DFT results

## InBi₅ in Cmmm
r²SCAN+rVV10 results
real part of the dielectric function at 633 nm: -27
dielectric loss factor ε″ at 633 nm wavelength: 25

## Sc₂Nb₃Si₃ in Amm2
r2SCAN meta-GGA results
real part of the dielectric function at 633 nm: 3.3
dielectric loss factor ε″ at 633 nm wavelength: 23

## BaSr₂Mg₂ in P4/mbm
r2SCAN meta-GGA results
real part of the dielectric function at 633 nm: -5.7
dielectric loss factor ε″ at 633 nm wavelength: 9.6

## ZrPd₄Au₃ in I4/mmm
r2SCAN meta-GGA results
real part of the dielectric function at 633 nm: 4.4
dielectric loss factor ε″ at 633 nm wavelength: 32

## Zr4CuAg in P4/mmm
r2SCAN meta-GGA results
real part of the dielectric function at 633 nm: 0.05
dielectric loss factor ε″ at 633 nm wavelength: 24

## Y₂FePtC in P4/mmm
r2SCAN meta-GGA results
real part of the dielectric function at 633 nm: 2.3
dielectric loss factor ε″ at 633 nm wavelength: 17

## Sr₃Rh₃Zn in Cmcm
r2SCAN meta-GGA results
real part of the dielectric function at 633 nm: -1.2
dielectric loss factor ε″ at 633 nm wavelength: 18

## RhPtCuGa in F-43m
r2SCAN meta-GGA results
real part of the dielectric function at 633 nm: 1.1
dielectric loss factor ε″ at 633 nm wavelength: 24

## TiRhPtGa in I-4m2
r2SCAN meta-GGA results
real part of the dielectric function at 633 nm: 18
dielectric loss factor ε″ at 633 nm wavelength: 23

## Ca₂Cu₅Zn₅ in Pmmm
r2SCAN meta-GGA results
real part of the dielectric function at 633 nm: -16
dielectric loss factor ε″ at 633 nm wavelength: 6.5

## TmAgSi in P-62m
r2SCAN meta-GGA results
real part of the dielectric function at 633 nm: 7.9
dielectric loss factor ε″ at 633 nm wavelength: 18

## Ti₃Nb₂Mo in P2₁/m
r2SCAN meta-GGA results
real part of the dielectric function at 633 nm: -5.2
dielectric loss factor ε″ at 633 nm wavelength: 18